Calculated properties

Q: What does HSE06@PBE give for GaAl3As3Sb [Cm] (+4.5% shear strain between [001] and [010])?
A: The calculated band gap is 1.34 eV.